compound	system	theory	remark	shortest interfacial Si-W bond, adsorbate Si to substrate W [angstrom]
SiH2(NEt2)2 adsorbed on bare W(110)	coverage 0.67 per nm², intact	vdW-DF2	at best metastable, as a reacted form is lower in r2SCAN+rVV10	2.62